DFT results

When the (10-11) face of Ni3Sn2 intermetallic (space group R-3m, no. 166) (8.8 Å film) is calculated with SevenNet-l3i5 (machine-learned potential), the surface energy γ is 0.95 J/m^2.